AgCu2BiF8 [I422], neutral Ag-on-Cu antisite, 24-atom cell
functional: DFT-r2SCAN
average outward displacement of the defect's nearest neighbors: 0.191 Å
maximum change in position of a host atom: 0.208 Å

Sc$_{2}$Zn$_{3}$O$_{6}$ [R3m, No. 160], neutral zinc vacancy defect ($\mathrm{Vac_{Zn}}$) (site 2 of 3), 44-atom cell
functional: DFT-r2SCAN
average outward displacement of the defect's nearest neighbors: 0.217 Å
maximum change in position of a host atom: 0.260 Å